Formula & Space group & Case & Method & Remark & Result \\
\hline
Heusler MnCo$_2$Ge & - & antimony substitutional on germanium, substituted fraction x = 1/8 & DFT (PBEsol) & - & density of states N(E) averaged over approximately E$_F$ ± 0.4 eV 0.405 states/eV per atom; electron spin polarization in an energy window around E$_F$ 53.59 %; net spin magnetic moment per cell 41 μB; maximum site-projected spin moment 3.073 μB \\
Hg4PoTe3 & Pm-3m & - & DFT (PBEsol) & - & density of states N(E) averaged over approximately E$_F$ ± 0.4 eV 0.518 states/eV per atom; enthalpy of mixing ΔH$_{mix}$ from the Fm$\bar{3}$m end members HgPo and HgTe 5.172 meV atom⁻¹ \\
orthorhombic GdNiO$_3$ & - & - & DFT (PBEsol) & - & density of states N(E) averaged over approximately E$_F$ ± 0.4 eV 0.333 states/eV per atom; electron spin polarization in an energy window around E$_F$ -8.24 %; maximum site-projected spin moment 6.856 μB \\
tetragonal Mg$_2$Sc$_2$Au$_3$Zn & P$\bar{4}$m2 & silver substitutional on magnesium, substituted fraction x = 1/8 & r2SCAN+SOC & - & density of states N(E) averaged over approximately E$_F$ ± 0.4 eV 0.463 states/eV per atom \\
Sc5FeZn4 & P4/mmm & Al substituting for Zn (next to 8 Sc and 6 Zn), 1 in 16 & HSE12s & - & density of states N(E) averaged over approximately E$_F$ ± 0.4 eV 0.511 states/eV per atom \\
hexagonal ZrMo$_2$N$_3$ & P6$_3$/mcm & boron substitutional on nitrogen, 16.7% B doping & HISS & doubtful: the cells may differ in a second way, such as a distortion that only some of them made, so their differences needn't come from the stated change & density of states N(E) averaged over approximately E$_F$ ± 0.4 eV 0.114 states/eV per atom \\
hexagonal IrCo$_6$Pt & P$\bar{6}$m2 & neutral platinum antisite on the cobalt site (site 1 of 2), 24-atom simulation cell & hybrid DFT (HSE06) & - & density of states N(E) averaged over approximately E$_F$ ± 0.4 eV 0.310 states/eV per atom; electron spin polarization in an energy window around E$_F$ -36.34 %; maximum site-projected spin moment 2.239 μB \\
CaMgAgAu4 & I-4m2 & - & rVV10 & - & density of states N(E) averaged over approximately E$_F$ ± 0.4 eV 0.315 states/eV per atom \\
hexagonal La$_6$RuNi$_4$Al$_3$Sn & P$\bar{6}$m2 & - & SG4 & - & density of states N(E) averaged over approximately E$_F$ ± 0.4 eV 0.865 states/eV per atom \\
rhombohedral Pd$_3$CuO$_6$ & R3 & neutral copper-site vacancy, 40-atom simulation cell & hybrid DFT (HSE06) & - & density of states N(E) averaged over approximately E$_F$ ± 0.4 eV 0.304 states/eV per atom \\
WAl4 & Cm & Pb substituting for Al (site 4 of 7), 1 in 24 & SCAN & - & density of states N(E) averaged over approximately E$_F$ ± 0.4 eV 0.248 states/eV per atom \\
orthorhombic Pt$_3$Ir$_2$Co & Cmmm & - & DFT (r2SCAN) & - & density of states N(E) averaged over approximately E$_F$ ± 0.4 eV 1.160 states/eV per atom; electron spin polarization in an energy window around E$_F$ -8.43 %; maximum site-projected spin moment 2.236 μB \\